interstitial oxygen at an asymmetric 70° grain boundary in hexagonal close-packed ruthenium, boundary planes (10 -6 -4 1)/(8 -6 -2 -9), site at rank 41 of 137 in descending stability according to a machine-learned interatomic potential, solute atoms per area 0.99 nm⁻² / PBEsol (remark: not checked against measurements; it moved off that site as it relaxed) / segregation energy vs. lowest-energy bulk site in Ru (E$_{seg}$ < 0: bound) -1.85 eV